DFT results

We ran DFT (r2SCAN) on N on O's site next to Ti on Hf's site in HfZrO4 [Pc] (polar orthorhombic phase, Hf and Zr in alternate (001) planes, charge +3, on the O site with 2 Hf at 2.04 to 2.13 Å and 1 Zr at 2.17 Å) and found that its O Bader charge (one atom, 1.5 Å from the defect center) is -0.84 e, its O Bader charge (one atom, 1.8 Å from the defect center) is -0.89 e, its O Bader charge (one atom, 2.2 Å from the defect center) is -1.30 e, its O Bader charge (one atom, 2.5 Å from the defect center) is -1.31 e, its Hf Bader charge (one atom, 2.9 Å from the defect center) is 2.62 e and its Zr Bader charge (one atom, 3.0 Å from the defect center) is 2.65 e.

When In on Hf's site next to S on O's site in monoclinic HfO2 [P21/c] (charge +1, on the O site with 3 Hf at 2.04 to 2.14 Å) is calculated with DFT (r2SCAN), the O Bader charge (one atom, 3.2 Å from the defect center) is -1.34 e, the Hf Bader charge (one atom, 3.2 Å from the defect center) is 2.62 e, the average Bader charge of 3 O atoms 3.3 Å from the defect center is -1.31 e, the average Bader charge of 2 O atoms 3.5 Å from the defect center is -1.31 e, the O Bader charge (one atom, 3.8 Å from the defect center) is -1.29 e and the O Bader charge (one atom, 4.5 Å from the defect center) is -1.34 e.

We ran DFT (r2SCAN) on a Li_{i}-Cu_{Zn} pair in ZnO (charge 0, atom: O with 1 Cu at 1.85 Å, 3 Zn at 1.99 to 2.02 Å and 1 Li at 2.17 Å, 1.8 Å from the defect) and found that its O Bader charge q (ground state) is -1.25 e and its change in O Bader charge relative to the perfect crystal is 0.02 e.

We ran r²SCAN on r²SCAN+rVV10 geometries on an O atom (in C5H7O2; bonded to C, and to Zr of the surface; accepting an H bond from O) of reacted acetylacetone (enol) (split into C5H7O2 (on Zr) and H (on O)) on clean monoclinic ZrO2(001) surface (coverage 0.93 per nm²) (remark: the surface is metastable, as it has a lower form; other products may be lower) and found that its ground-state QTAIM charge of O is -1.26 e, its Bader charge on O in the core-hole state, including the charge of the hole is -0.76 e and its Bader electrons gained by the adsorbate upon core-hole creation (overestimates the charge transfer) is 0.20.

When a Hf_{Ge}-F_{O} pair in quartz-type GeO2 (charge +1) is calculated with DFT (r2SCAN), the O Bader charge (one atom, 4.8 Å from the defect center) is -1.24 e and the O Bader charge (one atom, 6.1 Å from the defect center) is -1.24 e.